Compound	Space group	Functional	Volume [Å³/atom]
UCu2P2O10	C2/m	SevenNet-0 (machine-learned potential)	13.6
Ag5Ni	Cmmm, No. 65	PET-OMat-S (machine-learned potential)	16.6